Simulation summary

crystal & space group & functional & formation energy from the elements [eV per atom] \\
\hline
YCo5 & P6/mmm & SevenNet-l3i5 (machine-learned potential) & -0.15 \\
trigonal ordered ZnS0.75Se0.25 & P3m1, No. 156 & PET-OMAD-S (machine-learned potential) & -0.78 \\